{"formula": "gas-phase protolysis WH2Cp2 + HCl → WH2CpCl + CpH", "xc": "ωB97X-D3(BJ)", "entropy of reaction at 298 K and 1 bar [J/(mol K)]": 57.4, "ΔZPVE from reactants to products [kJ mol⁻¹]": 3.7}
{"formula": "gas-phase ligand exchange Cu(Me-amd) + Si2H6 → CuH + CH3NC(CH3)N(CH3)SiH2SiH3", "case": "Me-amd: N,N'-dimethylacetamidinate", "xc": "ωB97X-D3(BJ)", "entropy of reaction at 298 K and 1 bar [J/(mol K)]": -22.0, "ΔZPVE from reactants to products [kJ mol⁻¹]": -0.5}
{"formula": "the gas-phase addition CrO2Cl2 + H2 → Cr(OH)2Cl2", "xc": "ωB97X-D3(BJ)", "entropy of reaction at 298 K and 1 bar [J/(mol K)]": -86.2, "ΔZPVE from reactants to products [kJ mol⁻¹]": 24.1}
{"formula": "the gas-phase ligand exchange SiCl4 + Zn(C2H5)2 → SiCl3CH2CH3 + Zn(C2H5)Cl", "xc": "ωB97X-D3(BJ)", "entropy of reaction at 298 K and 1 bar [J/(mol K)]": 9.9, "ΔZPVE from reactants to products [kJ mol⁻¹]": 4.0}
{"formula": "the gas-phase abstraction AlH(CH3)2 + H → AlH(CH2)(CH3) + H2", "xc": "ωB97X-D3(BJ)", "entropy of reaction at 298 K and 1 bar [J/(mol K)]": 12.9, "ΔZPVE from reactants to products [kJ mol⁻¹]": -5.6}
{"formula": "gas-phase ligand-exchange reaction In(CH₃)₃ + SiH₂Cl₂ → InH(CH₃)₂ + SiHCl₂CH₃", "xc": "ωB97X-D3(BJ)", "entropy of reaction at 298 K and 1 bar [J/(mol K)]": -7.5, "ΔZPVE from reactants to products [kJ mol⁻¹]": -1.1}
{"formula": "gas-phase abstraction Ru(cymene)(chd) + OH → Ru(cyclo[C(CH(CH3)2)CHCHC(CH2)CHCH])(chd) + H2O", "case": "chd: 1,3-cyclohexadiene, cymene: p-cymene", "xc": "ωB97X-D3(BJ)", "entropy of reaction at 298 K and 1 bar [J/(mol K)]": 7.3, "ΔZPVE from reactants to products [kJ mol⁻¹]": -2.4}
{"formula": "gas-phase ligand exchange SiCl4 + SiH2Cl2 → SiHCl3 + SiHCl3", "xc": "ωB97X-D3(BJ)", "entropy of reaction at 298 K and 1 bar [J/(mol K)]": 10.1, "ΔZPVE from reactants to products [kJ mol⁻¹]": 1.4}